First-principles data

| formula | system | method | length of the shortest adsorbate-to-surface O-Cu bond [Å] | largest adsorption-induced change in Si-O bond length [Å] | largest adsorption-induced change in C-O bond length [Å] |
|---|---|---|---|---|---|
| Si(OH)(OtBu)3 adsorbed on bare Cu(111) | coverage 0.67 × 10¹⁴ cm⁻², molecular state | r²SCAN+rVV10 | 2.11 | 0.027 | 0.013 |